Calculated properties

Chevrel Mo3Se4 by r²SCAN+rVV10 -> bulk modulus K 42 GPa
Pa3BrO8(001) slab (space group C2/m, #12) by r²SCAN+rVV10 (remark: may be polar) -> surface energy γ 1.1 J m-2
Li2InGaSi2Te2Se6 (space group P1, #1) by r²SCAN+rVV10 -> magnetization M 0.0 Bohr magnetons per atom
Y2Mg11Si (space group P4/nmm, #129), H_i center by DFT-r2SCAN -> H–host binding energy for a single guest atom 1.14 eV, relaxation volume of one H interstitial -0.6 Å³, net spin moment change of the simulation cell after inserting one hydrogen atom -1.65 μB